## antiparallel bilayer of MoSe2 in AbA CbC stacking, anion positions in capital letters, lowest atomic plane first
optB86b-vdW results
remark: not checked against measurements; sensitive to the choice of valence shells
relative energy with respect to AbA BaB stacking: 22.31 meV per unit cell
interlayer separation measured between the facing planes of atoms: 3.261 angstrom

## MoF6 adsorbed on fluorinated monoclinic HfO2(-111), with 18.3 F per nm², coverage 0.76 per nm², intact
ωB97M-V//r2SCAN+rVV10 results
remark: not checked against measurements; the surface is metastable, as it has a lower form; a bond of the surface opens
adsorption energy (negative if bound): -0.51 eV

## ordered PbZr$_{0.5}$Ti$_{0.5}$O$_3$ in R3m, H interstitial
DD-RSH-CAM results
remark: a lower state may be missing; this method missed its lab check
maximum stable charge state, q$_{max}$: 1 e
lowest stable charge state: -1 e

## the Si adatom on Ni/Si-terminated MnP-type NiSi(010), ideal cut
r2SCAN + transition-state theory with r2SCAN vibrations results
remark: this method missed its lab check on pure metals' adatoms; its lowest form is Si on Ni's site plus Ni adatom; this ideal face wouldn't be stable in equilibrium
log10[D$_d$ (cm²/s)] across [100] at T = 300 °C: -10.2

## an extra Rh atom in amorphous InGaZnO4, charge +2, mean over cells
r2SCAN results
remark: a learned potential made the glass; charge or spin leaves the guest in some cells
Bader charge of Rh in the initial-state minimum before the hop: 1.22 e
total magnetisation at the starting point of the migration path: 1 μ_B
distance from Rh to its nearest atom at the start of migration: 2.01 angstrom
strain energy of the amorphous host at the initial state of the hop: 4.71 eV

## clean β-Si$_3$N$_4$(10$\bar{1}$0) surface, etch step *NH + HF(g) → F (on 1 Si) + *NH-H (HF splitting its H-F bond; once the site has reacted with 1 HF), simulation cell of 1.32 nm²
HSE06-D3(BJ)//r2SCAN+rVV10 results
remark: the surface is metastable, as it has a lower form
theoretical pre-reaction bandgap of the thin slab with surface states: 2.67 eV
slab HOMO energy vs. vacuum before the reaction step: -5.67 eV
E$_{LUMO}$ − E$_{vac}$ of the slab before reaction: -3.00 eV
theoretical band gap of the thin slab at the transition state, including surface states: 2.64 eV
theoretical thin-slab band gap including surface states with the products adsorbed: 2.77 eV

## an adlayer of atomic H on Cu(111), 0.9 nm² cell
RPBE//rev-vdW-DF2 results
E$_f$ per adsorbate at 1.1 nm⁻² (average, referenced to H$_2$(g)): -0.09 eV
E$_f$ per adsorbate at 4.4 nm⁻² (average, referenced to H$_2$(g)): -0.08 eV
E$_f$ per adsorbate at 6.7 nm⁻² (average, referenced to H$_2$(g)): -0.08 eV
E$_f$ per adsorbate at 8.9 nm⁻² (average, referenced to H$_2$(g)): -0.06 eV
E$_f$ per adsorbate at 11.1 nm⁻² (average, referenced to H$_2$(g)): -0.06 eV
E$_f$ per adsorbate at 13.3 nm⁻² (average, referenced to H$_2$(g)): -0.07 eV

## amorphous SiO$_2$ surface bearing 4.1 OH groups per nm², bis(ethylcyclopentadienyl)ruthenium adsorbed on a full inhibitor layer of HCOOH (bound by HCOOH + OH* → CHO2* + H2O; 4.1 per nm²), less one molecule per cell,, surface cell area 1.45 nm², p = 10 Pa
transition-state theory on optB88-vdW//r2SCAN+rVV10 results
remark: not checked against measurements; one patch of a glass that a learned potential made; the slab has a lower form; with estimated vibrations
log₁₀ of the equilibrium fractional surface coverage of the undissociated molecule at 250 °C, reactions excluded: -5.3